Crystal & Space group & Theory & Calculated least direct gap [eV] \\
\hline
Y3Ge6N11 & P4bm & HSE & 4.20 \\
Ba$_3$GeO$_5$ & I4/mcm & HSE & 4.60 \\